According to r2SCAN+rVV10, the reaction Ge-Se + HF → Ge-F + H-Se of one molecule with one Ge-Se bond in amorphous GeSe (at one 2.55 Å bond picked for a low transition state, with the attacked Ge bonded to 2 Se, and the leaving Se to 2 Ge at an angle of 107° to the bond, with the molecule beside it, before it reacts) (remark: a learned potential made the glass) has a Ge–Se distance (attacked atom to leaving atom) of 2.54 Å, an interatomic distance from the attacked Ge center to the F of the reacting molecule of 3.62 Å, a d(F_molecule–H_transferred) of 0.98 Å and a d(Se_leaving–H_transferred) of 2.98 Å.